DFT results

Calculations on the (010) surface of MgMnGe2O6 [C2/c] (ending in MgO2 over MnGe2O2) with r2SCAN+U yield a m_loc of the uppermost Mn sites of 4.04 μB. With r2SCAN, we obtain for LaMnCoSi2 (001) [I-4m2, #119] (outermost layer a half layer of La, subsurface Si) a m_loc of the uppermost Mn sites of 3.15 μB and a m_loc of the uppermost Co sites of 1.39 μB.